Calculated properties

| Compound | Space group | Case | Theory | Remark | Result |
|---|---|---|---|---|---|
| BN | F-43m | interstitial H, charge 0, spin 1/2, about C3v symmetry, nucleus: N with 1 H at 1.05 Å and 3 B at 1.52 Å, 2.36 Å from the atom with the most spin | PBEsol on HSE06 geometries | - | ¹⁴N isotropic hyperfine coupling constant 51.0 MHz; dipolar hyperfine coupling T of ¹⁴N (A∥ = A_iso + 2T) 8.64 MHz; CQ(¹⁴N) 0.53 MHz; net spin within the atom's Voronoi cell 0.133 electrons |
| clean Ir(111) surface | - | N atom (in C2H6NSi; bonded to 2 C and Si) of reacted SiH3(NMe2) (split into C2H6NSi (on Ir) and 3 × H (on Ir)), coverage 0.98 per nm² | r2SCAN on r2SCAN+rVV10 geometries | other products may be lower | ground-state q_Bader(N) -1.59 e; Bader charge on N in the core-hole state, including the charge of the hole -1.35 e; adsorbate Bader electron gain in the core-hole state (overstates charge transfer) 0.70 |